HfAg3 in P4/nmm, (100) surface, 8.0 Å film | HSE | calculated E_gap 0.00 eV
V₃Mo₂Pd in P4/mmm, no. 123, (101) facet, film thickness 8.7 Å | GGA-PBEsol | electronic density of states near the Fermi level (within about 0.2 eV) 0.904 states/eV per atom | spin polarisation near the Fermi level 9.35 % | largest atomic spin magnetic moment 1.244 Bohr magnetons
ZrAu in P4/nmm, no. 129, (101) facet, film thickness 12.2 Å | HSE | calculated E_gap 0.00 eV
BaPdCuSb₂ in P4/nmm, no. 129 | TM (remark: doubtful: it includes the strain energy of another functional's geometry) | formation energy from the elements -0.67 eV per atom
Mg₂PdAl in P6₃/mmc, no. 194 | rev-vdW-DF2 (remark: doubtful: it includes the strain energy of another functional's geometry) | formation energy from the elements -0.49 eV per atom
MgSn₂Sb₂ in Cmc2₁, no. 36, (100) facet, film thickness 7.1 Å | GGA-PBEsol | calculated E_gap 0.00 eV
CuI, neutral vacant iodine site in a sheet, calculated in a cell of 36 atoms | HSE | EA 5.02 eV
Nb₅B₂As in Fmmm, no. 69, neutral vacant arsenic site, calculated in a cell of 32 atoms | r²SCAN | average outward relaxation of the first-neighbor shell around the defect -0.028 Å | maximum host-atom displacement Δr_max 0.067 Å
monoclinic InVO₄ in C2/m, no. 12, manganese incorporated on the indium sublattice (site 2 of 2), on 1 of 4 sublattice sites | PBEsol+DMFT | largest persistent d-electron local moment in the paramagnet 3.860 Bohr magnetons | maximum instantaneous local moment of a d shell 3.948 Bohr magnetons
MgAg₂GeSe₄ in I4̄, no. 82, (100) facet, film thickness 5.9 Å | DFT-LDA | calculated E_gap 1.62 eV
Hf₄CoAg in P4/mmm, no. 123, (110) facet, film thickness 4.5 Å | GGA-PBEsol | net magnetization 0.00 μB per atom
Sr7Ca3 in P-1, (100) surface, 11.1 Å film | r²SCAN | calculated E_gap 0.00 eV
Ir₇Rh₂ in P3̄1m, no. 162, (112̄0) facet, film thickness 7.0 Å | HSE | calculated E_gap 0.00 eV
TiSn₄Se₁₀, two-dimensional structure | GGA-PBEsol | work function 5.74 eV
Pb₅Sn₂Se₂Te₅ in Cm, no. 8, germanium incorporated on the tin sublattice (next to 3 Se and 3 Te), on 1 of 6 sublattice sites | HSE (remark: doubtful: the cells may differ in a second way, such as a distortion that only some of them made, so their differences needn't come from the stated change) | calculated widest band gap in the vicinity of the Fermi level 0.897 eV | calculated E_gap (HOMO-LUMO) 0.897 eV
YbNi₂Ge₂ in I4/mmm, no. 139 | TASK | electronic density of states near the Fermi level (within about 0.2 eV) 0.569 states/eV per atom
TaNi in P4/nmm, no. 129, (001) facet, film thickness 11.5 Å | r²SCAN+rVV10 | surface energy γ 3.81 J m⁻²
CsKNiCl₅ in Imm2, no. 44 | GGA-PBEsol | electron effective mass 1.64 mₑ
LaNi₃PtGa₆ in Amm2, no. 38 | r²SCAN | volume per atom 15.6 Å3/atom
perovskite RbUO₃, thallium incorporated on the rubidium sublattice, on 1 of 7 sublattice sites | BEEF-vdW | total magnetization of the cell 6.999 Bohr magnetons | largest atomic spin magnetic moment 1.066 Bohr magnetons
BaIrRhB₂ in I4̄m2, no. 119, neutral iridium self-interstitial, calculated in a cell of 25 atoms | r²SCAN-L | electronic density of states near the Fermi level (within about 0.4 eV) 0.270 states/eV per atom
B₃P₂Sb in Imm2, no. 44, gallium incorporated on the boron sublattice (next to 3 P and 1 Sb), on 1 of 27 sublattice sites | r²SCAN | substitutional energy 1.05 eV
Cr3CoTe8 in C2/m, sheet, 2 layers | r²SCAN | work function 5.31 eV
K₅LiSb₂ in R3̄m, no. 166, (112̄0) facet, film thickness 11.9 Å | GGA-PBEsol | EA 2.44 eV